PtY6S5 [C2/m] / r²SCAN / ρλ figure of merit along the worst transport axis 54.5 ×10⁻¹⁶ Ω m²
Ga2IrRhY [I-4m2] / r²SCAN / ρλ figure of merit along the worst transport axis 17.4 ×10⁻¹⁶ Ω m²
Al3GaAu6 [P21/m] / r²SCAN / ρλ figure of merit along the worst transport axis 22.4 ×10⁻¹⁶ Ω m²
In4PtYb [Cmcm] / r²SCAN / ρλ figure of merit along the worst transport axis 24.5 ×10⁻¹⁶ Ω m²